Task: estimate the DFT-r2SCAN result for a neutral Li interstitial in Cs2SrMnBr6 (P-3m1) (30-atom cell, from the pure elements).
Answer: defect formation energy 0.49 eV